Compound & Symmetry & Functional & Result \\
\hline
hexagonal HfPdZn₄ & P6/mmm & r²SCAN & unscreened plasma frequency 4.76 eV; vF,rms 7.12 ×10⁵ m/s; λ × ρ0 16.3 ×10⁻¹⁶ Ω m²; minimum plasma frequency 4.47 eV; max. plasma freq. 5.29 eV; ρλ product along the best axis 13.3 ×10⁻¹⁶ Ω m² \\
orthorhombic La₂FePtSi₄ & Amm2 & r²SCAN & electronic density of states at the Fermi level N(EF) 0.62 per eV per atom \\
Pb2MnWO6 & Fm-3m & r²SCAN+U & principal component of the electric field gradient at the lead site 0.00 ×10²¹ V/m²; principal component of the electric field gradient at the manganese site -0.008 ×10²¹ V/m²; EFG asymmetry parameter η at the Mn site 0.00; modulus of the manganese nuclear quadrupole coupling e²Qq/h 0.067 MHz; highest zero-field quadrupole resonance frequency of the Mn nuclei 0.020 MHz; principal component of the electric field gradient at the tungsten site -0.037 ×10²¹ V/m² \\
tetragonal La₂Ni₂Cu & P4/mbm & r²SCAN & nearest-neighbour spacing d(Ni–Ni) 2.44 angstrom; closest La–Ni contact distance 2.81 angstrom; closest Ni–Cu contact distance 2.93 angstrom \\
tetragonal LiAgZnF₆ & P4₂nm & r²SCAN & formation energy from the elements -2.09 eV/atom \\
rhombohedral CaMgSe₂ & R3̄m & r²SCAN & ⟨V_Bader⟩(Ca) 13.5 Å^3; ⟨V_Bader⟩(Mg) 6.3 Å^3; ⟨V_Bader⟩(Se) 36.5 Å^3 \\
monoclinic Y₆AgZn₃ & P2₁/m & r²SCAN & average Bader charge of Y 1.33 e; average Bader charge of Ag -2.36 e; average Bader charge of Zn -1.87 e \\
triclinic CuFeF₅ & P1̄ & r²SCAN+U & closest Cu–F contact distance 1.87 angstrom; closest Fe–F contact distance 1.92 angstrom \\
CrTiSe3 & P21/m & r²SCAN & magnetic moment at the Cr site 3.06 μ_B; magnetic moment at the Ti site 0.69 μ_B \\
tetragonal Ni₃Pt & I4/mmm & r²SCAN & electronic density of states at the Fermi level N(EF) 1.16 per eV per atom \\
YRhP & I41md & r²SCAN & cell volume per atom 18.5 Å³/atom \\
tetragonal YScCuAg & P4mm & r²SCAN & principal component of the electric field gradient at the copper site -0.39 ×10²¹ V/m²; EFG asymmetry parameter η at the Cu site 0.00; modulus of the copper nuclear quadrupole coupling e²Qq/h 2.06 MHz; highest zero-field quadrupole resonance frequency of the Cu nuclei 1.03 MHz; principal component of the electric field gradient at the silver site -4.04 ×10²¹ V/m²; EFG asymmetry parameter η at the Ag site 0.00 \\